DFT results

HSE06 gives the molybdenum-vacancy pair (Mo_In–Va_In) in cubic indium oxide (charge +1, spin 1/2, on the In site with 6 O at a mean 2.18 Å and the In site with 6 O at a mean 2.19 Å, about C1 symmetry, nucleus: In with 6 O at 2.15 to 2.20 Å, 4.51 Å from the atom with the most spin) (remark: this charge is never the stable one) a NQCC of ¹¹⁵In of 145 MHz, a nuclear quadrupole coupling asymmetry η of 0.15, a spin-up minus spin-down electron count in the atom's Voronoi cell of 0.000 electrons, an atomic s spin population ρs (PAW sphere) of -0.001 electrons and a d-orbital spin population in the atom's PAW sphere of 0.001 electrons.